With HISS, we obtain for an O vacancy occupied by a single H atom in amorphous In-Ga-Zn-O (In:Ga:Zn = 4:1:1) (site mean, EF set to the CBM, μ values = ½E(O₂) and ½E(H₂)) (remark: a learned potential made the glass; not checked against measurements; some of its traps are shallow in r2SCAN, and may ionise in a larger cell) a formation energy (charge -1) of 4.92 eV.